## reaction in which gaseous RhCl3 and Al(N(CH3)2)3 swap ligands to produce gaseous Rh(N(CH3)2)Cl2 and Al(N(CH3)2)2Cl
ωB97M-V//ωB97X-D3(BJ) results
remark: not checked against measurements; a ground state's spin is unsure; spin-contaminated
enthalpy of the singlet transition state for step 2 of 2 relative to the separated reactants at 298 K: -141.9 kJ mol⁻¹

## addition reaction Ir(acac)(g) + CH4(g) → IrH(acac)(CH3)(g), acac: acetylacetonate
CCSD(T)//ωB97X-D3(BJ) results
remark: the same calculation in ωB97M-V missed its lab check on activation energies; its basis overbinds saddles with such heavy atoms, so the barrier is probably too low
enthalpy of the singlet transition state for step 2 of 2 relative to the separated reactants at 298 K: -86.5 kJ mol⁻¹

## gas-phase ligand exchange Rh(EtCp)(chd) + AlH3 → RhH(chd) + AlH2(EtCp), chd: 1,3-cyclohexadiene
r2SCAN-D4//ωB97X-D3(BJ) results
remark: not checked against measurements
enthalpy of the singlet transition state for step 1 of 2 relative to the separated reactants at 298 K: -0.4 kJ mol⁻¹

## gas-phase reaction Ru(cyclo[CHCHCHCHN])(EtCp) + Si(CH3)(OSiH3)3 → Ru(cyclo[CHCHCHCHN])(CH3) + Si(OSiH3)3(cyclo[C(CH2CH3)CHCHCHCH]), second reactant: a molecular model of a methyl; surface modeled: a low-k organosilicate
ωB97M-V//ωB97X-D3(BJ) results
remark: not checked against measurements
enthalpy of the singlet transition state for step 2 of 2 relative to the separated reactants at 298 K: 301.9 kJ mol⁻¹